r²SCAN gives CuMn3Se4 (space group R3m) a max. atomic moment of 4.31 μB, a μ_0M of 0.30 T, an absolute spin polarisation at the Fermi level of 88 % and an energy by which FM order is favored over the best competing order of -71 meV per magnetic atom.